α-Al2O3 (R-3c), Hf on Al's site next to a vacancy of Al, charge -1, spin 1/2, about C1 symmetry, nucleus: Al with 6 O at 1.85 to 1.94 Å, 1.89 Å from the atom with the most spin | HSE (remark: the isotropic part lacks core polarization) | isotropic ²⁷Al HFCC -19.4 MHz | ²⁷Al anisotropic hyperfine constant b (A∥ = a + 2b) 1.11 MHz
wurtzite aluminum nitride (P6_3mc, No. 186), hafnium dopant on an aluminum site, charge -1, spin 1, about Cs symmetry, nucleus: Al with 4 N at 1.87 to 1.91 Å, 5.35 Å from the atom with the most spin, mean of 2 alike | PBEsol on HSE06 geometries (remark: the ground state is unsure; the isotropic part lacks core polarization) | isotropic ²⁷Al HFCC 14.5 MHz | ²⁷Al anisotropic hyperfine constant b (A∥ = a + 2b) 0.50 MHz